DFT results

compound  space group  system  method  remark  isotropic hyperfine parameter a of ¹⁸⁹Os [MHz]
C  Fd-3m  Os on C's site, charge -1, spin 1/2, about C3v symmetry, nucleus: Os with 12 C at 1.82 to 2.59 Å, part of the defect and with the most spin  PBEsol on HSE06 geometries  transition-metal guests' couplings missed their lab check; much of the isotropic part may be the PAW potential's error; the PAW potential made test molecules' isotropic parts too large; the orbital term is left out, and may be large; the isotropic part lacks core polarization  28.6